r²SCAN+rVV10 predicts that HCl-adsorbed Cu$_{2}$O(111) (surface density 0.8 HCl nm⁻², no preadsorbed species) (periodic surface cell, 1.24 nm² in area) (remark: a rebuilt layer, which a real surface needn't reach; from a provisional projection; its electronic state is in doubt) has an avg. ICOHP (O–Cu back bonds, intact), before modification, surface O binding 1 added H of -3.32 eV and a mean ICOHP of the intact O–Cu back bonds after modification, for surface O bonded to 1 added H of -2.33 eV.